We ran r2SCAN+U on MoAsO4 in Pna2_1 and found that its net magnetic moment is 0.0 μB per atom.

When Sn3TiSb5 in P-43n is calculated with DFT-PBEsol, the formation energy is -0.1 eV per atom.

We ran r2SCAN+U on WCo2Na2O6 in R3m and found that its largest atomic moment is 2.45 μB, its magnetisation is 0.00 T and its lead of parallel spins over the best other order is -65.5 meV per magnetic atom.

When Ge4Te3S in R3m is calculated with vdW-DF-cx, the net magnetic moment is 0.0 μB per atom.

When (CH3Cl)2(Cl2) in P2_1/c is calculated with rev-vdW-DF2, the net magnetic moment is 0.0 μB per atom.

We ran DFT-r2SCAN on CoFeGe2 in R-3m and found that its formation energy is -0.1 eV per atom.

When Cr23C6-type Al3Co20B6 is calculated with DFT-r2SCAN, the volume is 10 Å³ per atom.

When Ru2Ti in P2_1/m is calculated with DFT-r2SCAN, the net magnetic moment is 0.0 μB per atom.

We ran r2SCAN+rVV10 on ScPdZnF7 in P-1 and found that its largest atomic moment is 1.40 μB, its magnetisation is 0.00 T and its lead of parallel spins over the best other order is -25 meV per magnetic atom.

We ran r2SCAN+rVV10 on Bi2TlAsTe2 in P-3m1 and found that its net magnetic moment is 0.0 μB per atom.

We ran DFT-r2SCAN on CuF in Fm-3m and found that its formation energy is -1.0 eV per atom.

When RhCo4Fe3 in P4/mbm is calculated with DFT-r2SCAN, the net magnetic moment is 2.2 μB per atom.

When Cr8Cd3GeS16 in P-4m2 is calculated with DFT-HSE06, the computed band gap is 0.7 eV.

When a (210) slab of Cr2P (dichromium phosphide) in Pnnm is calculated with DFT-r2SCAN, the surface energy is 1.6 J/m².

We ran DFT-r2SCAN on Co2TaO6 in P-31m and found that its net magnetic moment is 0.1 μB per atom.

When Y3AlSb4 in P3m1 (no spin) is calculated with r2SCAN+rVV10, the formation energy is -1.0 eV per atom.

We ran DFT-r2SCAN on SnCr6Ca in Cmcm and found that its density is 5.65 g/cm³, its energy above competing phases is 95 meV/atom and its cohesive energy is 3.38 eV/atom.

We ran DFT-r2SCAN on Mo2Ba3As4 in Pm and found that its formation energy is -0.9 eV per atom.

We ran DFT-r2SCAN on GaNi2Ta3 in C2/m and found that its energy above competing phases is 0 meV/atom and its states at Fermi level is 0.69 per eV per atom.

When PbSnTe2 in P4/mmm is calculated with DFT-HSE06 (remark: without spin-orbit coupling), the computed band gap is 0.3 eV.

We ran BEEF-vdW on Ti3YN5 in Cmcm (compare: mixture) and found that its formation energy in BEEF-vdW is -1.462 eV per atom, its spread of the formation energy over BEEF-vdW's ensemble is 0.241 eV per atom, its spread of the energy above the mixture of its competing phases is 14 meV per atom and its share of the ensemble in which it lies below the mixture of its competing phases is 1 %.

When GaNbTi6 in Amm2 is calculated with DFT-PBEsol, the bulk modulus is 125 GPa.

We ran r2SCAN+rVV10 on SnPo in Fm-3m and found that its shear modulus is 29 GPa and its Young's modulus is 73 GPa.

We ran DFT-HSE06 on AlGaAg2S4 in I-4 and found that its net magnetic moment is 0.0 μB per atom.